Calculated properties

[DFT-PBEsol] ZrO2 (P42/nmc): static relative permittivity = 52 [measured: static permittivity 26 (tetragonal, ceramic, 298 K, at 100 kHz)]
[r2SCAN+D4] InAl4SbAs4 (Imm2), at 6 GPa (remark: doubtful): static relative permittivity = 11
[SOGGA] Y2Se3 (R-3c): static relative permittivity = 18
[DFT-r2SCAN] Na2SrPbCl6 (R3), +1.12% shear strain between [11-20] and [1-100]: static relative permittivity = 8
[DFT-r2SCAN] Cd2Zn4SeS5 (P1), +1% uniaxial strain along [001]: static relative permittivity = 9
[DFT-PBEsol] La2NbAsO8 (I-4m2), -1% biaxial strain in the (100) plane: static relative permittivity = 11
[DFT-PBEsol] KCaBN2 (I-4m2): static relative permittivity = 14
[DFT-PBEsol] La2InGaO6 (R-3): static relative permittivity = 53
[DFT-PBEsol] Sc2ZnGeO6 (R-3): static relative permittivity = 17
[DFT-PBEsol] Li2MgCdAs2 (P-4m2) (remark: doubtful): static relative permittivity = 16
[r2SCAN+D3(BJ)-ATM] K2CdSnS4 (I-4): static relative permittivity = 11
[DFT-PBEsol] RbAsCl3F (P1), -4.5% biaxial strain in the (001) plane: static relative permittivity = 8
[DFT-r2SCAN] InAl6N7 (R3m), +0.5% uniaxial strain along [0001]: static relative permittivity = 9
[DFT-r2SCAN] BaPbWO6 (P312): static relative permittivity = 26
[DFT-PBEsol] Hf5GeN8 (R-3m) (remark: doubtful): static relative permittivity = 67
[DFT-PBEsol] SrTa2S6 (P-31m): static relative permittivity = 69
[DFT-r2SCAN] Ba2InO3Br (P4/nmm), +2% biaxial strain in the (001) plane: static relative permittivity = 28
[DFT-PBEsol] Li2HgSiS3Se (Cm): static relative permittivity = 11
[DFT-PBEsol] Mg6SeS5 (P-62m): static relative permittivity = 14
[DFT-PBEsol] HgZn4S5 (I-4m2) (remark: doubtful): static relative permittivity = 12
[r2SCAN+D3(BJ)] SrLa2O2F4 (I4/mmm): static relative permittivity = 81
[DFT-r2SCAN] MgZn3SSe3 (Pmm2): static relative permittivity = 9
[DFT-r2SCAN] GeHf2C3 (P3m1) (remark: doubtful): static relative permittivity = 17
[DFT-PBEsol] MgCd4Se5 (I-4m2) (remark: doubtful): static relative permittivity = 10